According to GGA-PBEsol, one adsorbed P atom on an Cu(100) substrate (remark: the same calculation in r2SCAN+rVV10 missed its lab check on barriers) has a lowest hopping diffusion barrier of 1.178 eV.